First-principles data

Crystal; Case; Method; Remark; Result
amorphous InGaZnO4; Ga atom (bonded to 4 O at 1.80 to 1.89 Å) (the lower in coupling of 2 such), defect-free, quenched sample 7; HSE06 on r2SCAN geometries; "such values missed their lab check; a learned potential made the glass"; ⁷¹Ga NMR quadrupolar coupling parameter C_Q -27.5 MHz
amorphous GaZnO_x (Ga/Zn = 5/1); "Ga atom (bonded to 5 O; 3.61 Å from the defect) at interstitial H (charge +1; as a hydroxyl; nearest metals Ga at 2.4 Å, Ga at 2.6 Å, Ga at 2.6 Å, Ga at 2.8 Å and Ga at 3.4 Å)"; HSE06 on r2SCAN geometries; "such values missed their lab check; a learned potential made the glass; includes a lasting rearrangement of the glass"; ⁷¹Ga NMR quadrupolar coupling parameter C_Q 15.3 MHz
amorphous InGaZnO_x (In/Ga/Zn molar ratio 2/1/1); "Ga atom (bonded to 4 O; 3.76 Å from the defect) at interstitial H (charge -1; as H on metal; nearest metals Zn at 1.5 Å, Ga at 2.1 Å, In at 2.6 Å, In at 3.2 Å and Ga at 3.5 Å)"; LAK on r2SCAN geometries; "such values missed their lab check; a learned potential made the glass; usually not the lowest form at this charge"; ⁷¹Ga NMR quadrupolar coupling parameter C_Q 18.7 MHz
amorphous InGaZnO_x (In/Ga/Zn molar ratio 1/4/1); Ga atom (bonded to 4 O at 1.82 to 1.88 Å), pristine structure from quench run 1; r²SCAN; "such values missed their lab check; a learned potential made the glass"; "⁷¹Ga NMR quadrupolar coupling parameter C_Q 18.5 MHz; quadrupole asymmetry parameter η 0.38"
amorphous InGaZnO_x (In/Ga/Zn molar ratio 3/1/2); "Ga atom (bonded to 5 O; to 4 O without the defect; 3.56 Å from the defect) at interstitial H (charge -1; as H on metal; nearest metals Zn at 1.8 Å, In at 1.9 Å, Zn at 2.5 Å, In at 2.7 Å and Ga at 3.3 Å)"; LAK on r2SCAN geometries; "such values missed their lab check; a learned potential made the glass; usually not the lowest form at this charge; includes a lasting rearrangement of the glass"; ⁷¹Ga NMR quadrupolar coupling parameter C_Q 15.1 MHz
amorphous Ga2O3; "Ga atom (bonded to 6 O; 2.88 Å from the defect) at interstitial H (charge -1; as a hydroxyl; nearest metals Ga at 2.4 Å, Ga at 2.7 Å, Ga at 2.8 Å, Ga at 2.9 Å and Ga at 3.1 Å)"; r²SCAN; "such values missed their lab check; a learned potential made the glass; metals trap two of the electrons, and in HSE06 such forms are almost never as stable as charge +1"; "⁷¹Ga NMR quadrupolar coupling parameter C_Q 6.0 MHz; quadrupole asymmetry parameter η 0.68"
amorphous InGaZnO_x (In/Ga/Zn molar ratio 3/1/1); Ga atom (bonded to 5 O at 1.90 to 2.05 Å), pristine structure from quench run 1; LAK on r2SCAN geometries; "such values missed their lab check; a learned potential made the glass"; ⁷¹Ga NMR quadrupolar coupling parameter C_Q 16.2 MHz
amorphous InGaO_x (In/Ga = 1/2); Ga atom (bonded to 4 O at 1.82 to 1.90 Å) (the lower in coupling of 2 such), pristine structure from quench run 2; r²SCAN; "such values missed their lab check; a learned potential made the glass"; "⁷¹Ga NMR quadrupolar coupling parameter C_Q -16.3 MHz; quadrupole asymmetry parameter η 0.54"
amorphous GaZnO_x (Ga/Zn = 1/1); Ga atom (bonded to 4 O at 1.83 to 1.87 Å) (the higher in coupling of 2 such), pristine structure from quench run 1; r²SCAN; "such values missed their lab check; a learned potential made the glass"; "⁷¹Ga NMR quadrupolar coupling parameter C_Q 5.7 MHz; quadrupole asymmetry parameter η 0.79"
amorphous GaZnO_x (Ga/Zn = 2/1); "Ga atom (bonded to 5 O; 3.55 Å from the defect) at an O vacancy (charge 0; the missing O was bonded to 1 Ga and 2 Zn; nearest metals Zn at 1.3 Å, Ga at 1.8 Å, Zn at 2.8 Å, Ga at 3.0 Å and Zn at 3.1 Å)"; HSE06 on r2SCAN geometries; "such values missed their lab check; a learned potential made the glass; includes a lasting rearrangement of the glass; the sign means little, as η is near 1"; ⁷¹Ga NMR quadrupolar coupling parameter C_Q -16.1 MHz
amorphous InGaO_x (In/Ga = 1/1); "Ga atom (bonded to 4 O; 2.88 Å from the defect) at an O vacancy holding one H (charge -1; as H on metal; the missing O was bonded to 1 In and 2 Ga; nearest metals In at 1.5 Å, Ga at 1.7 Å, Ga at 2.7 Å, Ga at 3.5 Å and In at 3.7 Å)"; HSE06 on r2SCAN geometries; "such values missed their lab check; a learned potential made the glass; metals trap two of the electrons, and in HSE06 such forms are almost never as stable as charge +1"; ⁷¹Ga NMR quadrupolar coupling parameter C_Q 32.3 MHz
amorphous In-Ga oxide (In:Ga = 1:5); "Ga atom (bonded to 5 O; 3.91 Å from the defect) at an O vacancy holding one H (charge +1; as H on metal; the missing O was bonded to 3 Ga; nearest metals Ga at 1.8 Å, Ga at 1.8 Å, Ga at 2.2 Å, Ga at 3.5 Å and Ga at 3.9 Å)"; r²SCAN; "such values missed their lab check; a learned potential made the glass"; "⁷¹Ga NMR quadrupolar coupling parameter C_Q -9.6 MHz; quadrupole asymmetry parameter η 0.79"
amorphous InGaZnO_x (In/Ga/Zn molar ratio 1/3/6); Ga atom (bonded to 4 O at 1.80 to 1.87 Å) (the 4th highest in coupling of 4 such), pristine structure from quench run 3; r²SCAN; "such values missed their lab check; a learned potential made the glass"; "⁷¹Ga NMR quadrupolar coupling parameter C_Q 11.6 MHz; quadrupole asymmetry parameter η 0.79"
amorphous InGaZnO_x (In/Ga/Zn molar ratio 2/3/1); "Ga atom (neighbours O at 1.84, 1.87 and 1.94 Å; H at 1.61 Å; nearest metal Ga at 2.96 Å; 1.61 Å from the defect) at an O vacancy holding one H (charge +1; as H on metal; the missing O was bonded to 1 In and 2 Ga; nearest metals Ga at 1.7 Å, In at 2.0 Å, Ga at 2.8 Å, Ga at 2.9 Å and Ga at 3.3 Å)"; HSE06 on r2SCAN geometries; "such values missed their lab check; a learned potential made the glass; the sign means little, as η is near 1"; "⁷¹Ga NMR quadrupolar coupling parameter C_Q -15.0 MHz; quadrupole asymmetry parameter η 0.97"
amorphous InGaZnO_x (In/Ga/Zn molar ratio 1/3/2); "Ga atom (bonded to 5 O; to 6 O without the defect; 2.77 Å from the defect) at an O vacancy holding two H (charge +2; as one H on metal and a hydroxyl; the missing O was bonded to 1 In, 1 Ga and 2 Zn; nearest metals Ga at 1.7 Å, Zn at 2.1 Å, Zn at 2.3 Å, In at 2.8 Å and Ga at 3.5 Å)"; r²SCAN; "such values missed their lab check; a learned potential made the glass"; "⁷¹Ga NMR quadrupolar coupling parameter C_Q 13.4 MHz; quadrupole asymmetry parameter η 0.77"
amorphous GaZnO_x (Ga/Zn = 1/2); "Ga atom (with a share of the trapped electrons; neighbours O at 1.83, 1.90 and 1.91 Å; nearest metal Ga at 2.46 Å; 1.74 Å from the defect) at an O vacancy holding one H (charge -1; as H on metal; the missing O was bonded to 2 Ga and 1 Zn; nearest metals Ga at 1.6 Å, Ga at 1.7 Å, Zn at 2.1 Å, Zn at 2.6 Å and Zn at 3.5 Å)"; LAK on r2SCAN geometries; "such values missed their lab check; a learned potential made the glass; metals trap two of the electrons, and in HSE06 such forms are almost never as stable as charge +1"; "⁷¹Ga NMR quadrupolar coupling parameter C_Q -20.8 MHz; quadrupole asymmetry parameter η 0.31"
amorphous InGaZnO_x (In/Ga/Zn molar ratio 2/1/2); Ga atom (bonded to 4 O at 1.83 to 1.88 Å), pristine structure from quench run 2; r2SCAN with semicore states; "such values missed their lab check; a learned potential made the glass"; ⁷¹Ga NMR quadrupolar coupling parameter C_Q 24.3 MHz
amorphous InGaZnO_x (In/Ga/Zn molar ratio 4/1/1); Ga atom (bonded to 4 O at 1.81 to 1.88 Å) (the higher in coupling of 2 such), pristine structure from quench run 2; r2SCAN with semicore states; "such values missed their lab check; a learned potential made the glass"; ⁷¹Ga NMR quadrupolar coupling parameter C_Q 15.5 MHz
amorphous InGaZnO_x (In/Ga/Zn molar ratio 2/1/3); "Ga atom (bonded to 4 O; 3.21 Å from the defect) at an O vacancy holding two H (charge 0; as two H on metals; the missing O was bonded to 1 In, 1 Ga and 2 Zn; nearest metals Ga at 1.9 Å, Zn at 2.1 Å, Zn at 2.1 Å, In at 2.4 Å and Zn at 3.3 Å)"; r²SCAN; "such values missed their lab check; a learned potential made the glass"; "⁷¹Ga NMR quadrupolar coupling parameter C_Q 9.9 MHz; quadrupole asymmetry parameter η 0.81"
amorphous InGaZnO_x (In/Ga/Zn molar ratio 4/2/3); "Ga atom (bonded to 4 O; 3.52 Å from the defect) at an O vacancy holding one H (charge +1; as H on metal; the missing O was bonded to 3 In; nearest metals In at 2.0 Å, In at 2.5 Å, Zn at 2.8 Å, In at 2.9 Å and In at 3.3 Å)"; HSE06 on r2SCAN geometries; "such values missed their lab check; a learned potential made the glass; the sign means little, as η is near 1"; ⁷¹Ga NMR quadrupolar coupling parameter C_Q 15.8 MHz
amorphous InGaZnO_x (In/Ga/Zn molar ratio 1/1/2); "Ga atom (bonded to 4 O; 3.22 Å from the defect) at an O vacancy (charge 0; the missing O was bonded to 2 Ga and 1 Zn; nearest metals Ga at 1.5 Å, Ga at 1.8 Å, Ga at 3.2 Å, Zn at 3.3 Å and Zn at 3.4 Å)"; HSE06 on r2SCAN geometries; "such values missed their lab check; a learned potential made the glass; includes a lasting rearrangement of the glass; the sign means little, as η is near 1"; ⁷¹Ga NMR quadrupolar coupling parameter C_Q 14.8 MHz
amorphous InGaO_x (In/Ga = 3/1); Ga atom (bonded to 5 O at 1.82 to 2.10 Å), pristine structure from quench run 4; r2SCAN with semicore states; "such values missed their lab check; a learned potential made the glass"; ⁷¹Ga NMR quadrupolar coupling parameter C_Q 17.2 MHz
amorphous InGaZnO_x (In/Ga/Zn molar ratio 1/2/1); "Ga atom (bonded to 4 O; to 5 O without the defect; 3.21 Å from the defect) at interstitial H (charge +1; as a hydroxyl; nearest metals Zn at 2.4 Å, Ga at 2.4 Å, In at 2.4 Å, Ga at 2.8 Å and In at 2.8 Å)"; LAK on r2SCAN geometries; "such values missed their lab check; a learned potential made the glass"; ⁷¹Ga NMR quadrupolar coupling parameter C_Q 25.1 MHz
amorphous InGaZnO_x (In/Ga/Zn molar ratio 2/2/1); Ga atom (bonded to 5 O at 1.87 to 1.98 Å), pristine structure from quench run 8; LAK on r2SCAN geometries; "such values missed their lab check; a learned potential made the glass"; ⁷¹Ga NMR quadrupolar coupling parameter C_Q 5.9 MHz